Within transition-state theory on r2SCAN+rVV10 (no better than guessing on published processes), the initial uptake of (cyclopentadienyl)tris(dimethylamido)hafnium after the inhibitor benzaldehyde (100 Pa; a layer with a one-molecule gap in each cell wherever it stays) on bare Ru(0001) as against amorphous HfO₂ with 6.7 × 10¹⁴ OH/cm² (under 10 Pa of precursor) (remark: this method missed its lab check on sticking probabilities; first steps on ideal surfaces, not a film's selectivity; one patch of a glass that a learned potential made; this approach missed its lab check on selectivity; uptake on Ru(0001) may be too high) is found to have a base-10 logarithm of the uptake rate on Ru(0001) relative to HfO₂ at 150 °C of -3.3, a base-10 logarithm of the uptake rate on Ru(0001) relative to HfO₂ at 250 °C of -4.7 and a base-10 logarithm of the uptake rate on Ru(0001) relative to HfO₂ at 350 °C of -5.7.